Calculated properties

rVV10 predicts that the vanadium sulfide VS2 (P6_3/mmc) (with the lattice vectors of NbS2) has a lowest ω_opt(Γ) (< 0 if imaginary) of -101.0 cm⁻¹. PBEsol on HSE06 bands with spin–orbit coupling gives Mg2STe (R3m) (remark: doubtful) a hole mobility μh along [001] at 300 K of 1.485 cm2/V·s. DFT-PBEsol gives Ca4GeS5 (I4) (under 2 GPa) (remark: without LO-TO splitting) a highest-frequency Γ mode without LO–TO splitting of 274 cm⁻¹. PET-OMAD-S (machine-learned potential) gives the strontium zinc lead telluride Sr2ZnPbTe4 (P2/m) a bulk elastic modulus of 39 GPa. DFT-r2SCAN gives InGaPSb (Pmm2) (+1% biaxial strain in the (100) plane) a maximum distance from Ga to its first-shell neighbors of 2.645 Å and an out-of-plane strain normal to (100) of -0.595 %. WC gives the lithium copper titanium selenide LiCu3TiSe4 (P-43m) a hole conductivity effective mass (directional harmonic mean) of 0.580 m0, a Voigt–Reuss–Hill shear modulus of 19.46 GPa, a modulus of elasticity (Hill average) of 51.87 GPa, a stiffness matrix element C11 of 85.32 GPa and a stiffness matrix element C12 of 34.86 GPa. DFT (LDA) gives ordered ZnS0.5Se0.5 (P-4m2) a cell volume per atom of 20 Å³ per atom. DFT-HSE06 gives SrMgAg (P4/nmm) a lowest ω_opt(Γ) (< 0 if imaginary) of 67.10 cm⁻¹.